Cu2Al2TeS3(20-1) (C2) (S-terminated, with Al beneath, from the bulk band edges) was studied in r²SCAN, where its electron affinity equals 3.9 eV.
Within PBE0, C on O's site next to Sn on In's site in bixbyite In2O3 (Ia-3) is found to have a transition level above valence band (+2/0) of 2.71 eV.
half-Heusler ScPtSb(100) (F-43m) (terminated by a half-occupied layer of Pt, with ScSb beneath, from the bulk band edges) was studied in HSE, where its ionization energy equals 4.1 eV.
Within r2SCAN+rVV10, CeSiI (P-3m1) is found to have a layer thickness between outermost nuclei of 8.34 Å, a layer strain when freed of 0.2 %, a layer spacing in the crystal of 11.76 Å and a shortest contact between layers of 4.18 Å.
Within r2SCAN with HSE06 band edges, silicon substituting for gallium (Si_Ga) in chalcopyrite InGaP2 (in the growth that favours it most) is found to have a formation energy with Fermi level at valence band top (charge +1) of -0.92 eV, a formation energy with Fermi level at valence band top (charge 0) of 1.04 eV and a formation energy with Fermi level at valence band top (charge -1) of 3.53 eV.
Within r2SCAN+rVV10 with HSE06 band edges, fluorine substituting for tellurium (F_Te) in BaMgTe2 (Pnma) (site 4c at 0.13 0.25 0.75, in the growth that favours it most) (remark: further charges may be stable) is found to have a formation energy with Fermi level at valence band top (charge +1) of -0.45 eV and a formation energy with Fermi level at valence band top (charge -1) of 3.35 eV.
Nb2Co7(001) (Fmmm) (terminated by 2 Co, with Nb beneath) was studied in r²SCAN, where its surface energy equals 2.6 J/m².
Si2BP(112) (I-42d) (Si-terminated, with Si and BP beneath, from the bulk band edges) was studied in HSE, where its electron affinity equals 4.7 eV.
Within RPA+ on r2SCAN's orbitals, nickel hopping between interstitial positions in zinc-blende aluminum arsenide (charge state 0) is found to have a migration barrier (in all three dimensions) of 0.57 eV.
Within r2SCAN with HSE06 band edges, a hydrogen interstitial defect (H_i) in SrCuScS3 (Cmcm) (in the growth that favours it most) is found to have a formation energy with Fermi level in mid gap of 1.70 eV.
Within HSE, åkermanite-type Ba2CoGe2O7(100) (O-terminated, with Ba beneath, from the bulk band edges) is found to have an ionization energy of 6.1 eV.
Within r2SCAN+U, melilite-type Ba2FeGe2O7(110) (Ba-terminated, with 2 O beneath, from the bulk band edges) is found to have an electron affinity of 1.1 eV.
Within r²SCAN, Ca4PtO6(10-11) (R-3c) (O-terminated, with 2 Ca beneath, from the bulk band edges) is found to have an ionization energy of 3.6 eV.
Zr2CoH5(211) (P4/ncc) (H-terminated, with H and H beneath) was studied in r²SCAN, where its surface energy equals 1.4 J/m².
O on As's site next to Sn on Ga's site in zinc-blende GaAs (F-43m) was studied in HSE, where its binding energy (positive if they attract) (Fermi level at the valence band's top) equals -0.35 eV, its binding energy (positive if they attract) (Fermi level at mid-gap) equals 0.57 eV and its binding energy (positive if they attract) (between neutral defects) equals 1.61 eV.
Within r2SCAN+rVV10, the (010) surface of NbNiTe5 (Cmcm) (ending in Te over 4 Te) is found to have a work function of 4.9 eV.
N on O's site next to interstitial F in monoclinic HfO2 (P21/c) was studied in r²SCAN (remark: N_O–F_i(0) can rearrange into a lower defect; N_O–F_i can rearrange into a lower defect), where its transition level above valence band (0/-2) equals 1.67 eV.
Nitrogen substituting for selenium (N_Se) in Hg4BeSe5 (I-4) (site 8g at 0.08 0.82 0.79) was studied in r2SCAN+rVV10 with HSE06 band edges (remark: further charges may be stable), where its transition level above valence band (+1/-1) equals 0.06 eV and its transition level below conduction band (+1/-1) equals 0.56 eV.
BaSnO2(001) (P21/c) (O-terminated, with Ba2Sn2O2 beneath) was studied in r²SCAN, where its outer atoms move out from slab middle (O) equals -0.27 Å.
An isolated Pd impurity in D019 WCo3 was studied in r²SCAN (remark: it replaces Co; with a chemical potential of 0.0 eV for the replaced atom), where its heat of solution from its element equals 0.28 eV.
HfRuSb(100) (F-43m) (Ru-terminated, with HfSb beneath) was studied in r²SCAN, where its work function equals 3.8 eV.
Within HSE, a missing terbium atom (v_Tb) in TbHo3S6 (P21/m) (remark: 4f levels left out) is found to have a transition level above valence band (+1/-1) of 0.72 eV, a transition level below conduction band (+1/-1) of 1.17 eV, a transition level above valence band (-1/-3) of 1.04 eV and a transition level below conduction band (-1/-3) of 0.85 eV.
A missing lanthanum atom (v_La) in potassium lanthanum sulfide (R-3m) (in the growth that favours it most) was studied in r2SCAN+rVV10 with HSE06 band edges (remark: further charges may be stable), where its formation energy with Fermi level at valence band top (charge -3) equals 7.85 eV.
Within PBE0, the boron-fluorine pair (B_Si–F_O) in hafnon (hafnium orthosilicate) is found to have a transition level above valence band (+1/0) of 0.75 eV and a transition level above valence band (0/-2) of 6.90 eV.